First-principles data

We ran r2SCAN+rVV10 on Cs2KSn2Cl7 (cesium potassium tin chloride) (I4/mmm) and found that its m*_DOS (electrons) is 0.93 m0, its Nc at room temperature is 2.3e+19 per cm³, its energy separation to the next conduction band is 0.00 eV, its hole effective mass is 0.25 m0, its mh* (DOS) is 0.62 m0 and its 300 K effective density of valence-band states NV is 1.2e+19 per cm³.

When the Ca-Cu-Au compound CaCu4Au (F-43m) is calculated with r²SCAN, the L* is 80, the a* (CIELAB colour) is 4, the CIELAB b* is 2 and the CIELAB chroma C* is 5.

We ran r²SCAN on MoSI (F-43m) and found that its mean net atomic charge of Mo from Bader analysis is 1.11 e, its mean net atomic charge of S from Bader analysis is -0.72 e and its mean net atomic charge of I from Bader analysis is -0.39 e.

When V3Zn3C (vanadium zinc carbide) (Fd-3m) is calculated with r²SCAN, the ħω_p is 1.19 eV, the rms electron group velocity at EF is 1.66 ×10⁵ m/s and the resistivity–mean free path product (ρλ) is 61.7 ×10⁻¹⁶ Ω m².